Benchmark for Cr2Se3 (C2/m)

Density: experiment: 5.8 g/cm³ (M (monoclinic, I2/m)); 5.84 g/cm³ (M (monoclinic, I2/m), X-ray density) | calculated: r2SCAN meta-GGA 5.66 g/cm³; r²SCAN+rVV10 5.55 g/cm³